Computed values

* Ca2VO4 (space group Pbam), (010) surface, 4.6 Å film: hybrid DFT (HSE06) calculated band gap 3.12 eV
* intermetallic V3Ni (space group Pm-3n), Ti dopant on a Ni site, 1 out of 8: vdW-DF-cx density of states within about 0.4 eV of the Fermi level 1.244 states/eV per atom
* GeAs2Te4 (space group R-3m), sheet, 2 layers: TASK calculated band gap 0.58 eV
* gamma′-Cu3Al: DFT (r2SCAN) lattice constant a 4.190 Å, lattice constant b 5.105 Å, lattice constant c 4.504 Å